Calculated properties

With DFT-PBEsol, we obtain for tetragonal NbAuAl (space group I4mm) a density of states within about 0.4 eV of the Fermi level of 0.495 states/eV per atom.
With r2SCAN+SOC, we obtain for the (100) surface of Pd3Au3Cu2 (space group Immm) (7.8 Å film) a density of states within about 0.2 eV of the Fermi level of 0.467 states/eV per atom.
Calculations on tetragonal RhPd4Ni4(110) (space group I4/mmm) (16.8 Å thick film) with DFT-r2SCAN yield a density of states within about 0.2 eV of the Fermi level of 0.967 states/eV per atom, a spin polarisation near the Fermi level of -73.09 % and a largest spin moment on one atom of 1.119 μB.
With DFT-PBEsol, we obtain for monoclinic Cs2Cd2OSe2(010) (space group C2/m) (6.5 Å thick film) a surface energy of 0.4 J/m².
Calculations on hexagonal RhAl3(11-20) (space group P63/mmc) (4.3 Å thick film) with MS0 (remark: doubtful) yield a density of states within about 0.2 eV of the Fermi level of 0.328 states/eV per atom.
Calculations on rhombohedral ordered ZnTe0.25Se0.75 (space group R-3m) with DFT (LDA) yield a calculated band gap of 0.9 eV.
Calculations on tetragonal ordered Ir3Sn0.5Ge0.5 (space group I-42m) with DFT-r2SCAN yield a volume of 15 Å³ per atom.
With HISS, we obtain for a two-dimensional crystal of monoclinic Zr2NbTe6 (space group C2/m) (layer count 2) a work function of 4.9 eV.
Calculations on AsP (space group R-3m) with rMS-RPBEl yield a density of states within about 0.4 eV of the Fermi level of 0.155 states/eV per atom.
With DFT-HSE06, we obtain for tetragonal LaAgCuGe2(100) (space group I-4m2) (8.5 Å thick film) a density of states within about 0.2 eV of the Fermi level of 0.409 states/eV per atom.
With PET-OMat-S (machine-learned potential), we obtain for Ba2Mg6In (space group C2/m) a formation energy of -0.1 eV per atom.
With PET-MAD-S 1.6 (machine-learned potential), we obtain for the (11-20) surface of AuAg (space group P-6m2) (5.7 Å film) a surface energy of 1.0 J/m².
With DFT-HSE06, we obtain for Ga2Al3PAs4 (space group Imm2) a lattice constant a of 5.630 Å, a lattice constant b of 28.16 Å, a lattice constant c of 3.981 Å, a density of 4.101 g/cm³, a mean distance to the nearest neighbour of 2.431 Å and a mean distance from As to its 4 nearest neighbours of 2.449 Å.
With DFT-PBEsol, we obtain for a neutral F vacancy (7-fold site) in Ba4CaF10 (space group I4/m) (30-atom cell) a net spin moment of the cell of 1 μB and a largest spin moment on one atom of 0.037 μB.
Calculations on orthorhombic WPd4Au(110) (space group Pmmm) (9.1 Å thick film) with r2SCAN+D3(BJ)-ATM+SOC (remark: doubtful: it includes the strain energy of another functional's geometry) yield a surface energy of 1.9 J/m².
With PBEsol+DMFT, we obtain for a Ti_{In} center in ε-In2S3 (1/16 substitution) a largest lasting moment of a d shell in the paramagnet of 0.905 μB and a largest instantaneous moment of a d shell of 1.502 μB.
With DFT-PBEsol, we obtain for a (11-20) film of Fe3CoNi (about 7 Å thick) (remark: not the ground state) a density of states within about 0.2 eV of the Fermi level of 1.055 states/eV per atom, a spin polarisation near the Fermi level of -60.92 % and a largest spin moment on one atom of 2.933 μB.
With DFT-PBEsol, we obtain for monoclinic Pd3Au8(100) (space group C2/m) (8.6 Å thick film) a work function of 5.3 eV.
Calculations on tetragonal Y5PtAu4(101) (space group P4/mmm) (6.9 Å thick film) with DFT-r2SCAN yield a surface energy of 1.2 J/m².
Calculations on monoclinic InGa2Al2BAs6 (space group Cm) with DFT-r2SCAN yield a mean electron effective mass of 0.08 electron masses.
With DFT-r2SCAN, we obtain for a Cu_{i}[0] center in orthorhombic K2CdSn (space group Cmcm) (32-atom host supercell) a largest shift of a host atom of 0.266 Å.
With optB86b-vdW, we obtain for monoclinic YS2(001) (space group P21/c) (7.7 Å thick film) an electron affinity of 4.3 eV.
With vdW-DF2, we obtain for a neutral Cu interstitial in Sr2Au3CuGa4 (space group C222) (30-atom cell, from the pure elements) (remark: doubtful: it includes the strain energy of another functional's geometry) a formation energy of 1.6 eV.
Calculations on monoclinic BeZn3SeTe3 (space group Cm) with DFT-r2SCAN yield a volume of 26 Å³ per atom.